Simulation summary

According to r2SCAN+SOC, Lu5BiSe4 (lutetium bismuth selenide) in Immm has a D(E) averaged from about 0.2 eV below to about 0.2 eV above EF of 0.417 states/eV per atom.
At the r2SCAN meta-GGA level, CaRhPdGe2 (calcium rhodium palladium germanide) in I-4m2 shows a ρ_calc of 7.213 g/cm³, an average nearest-neighbor distance ⟨dNN⟩ of 2.623 Å, a lattice parameter a of 4.173 Å, a unit cell dimension c of 10.44 Å and a mean distance between the rhodium site and the 4 closest atoms of 2.475 Å.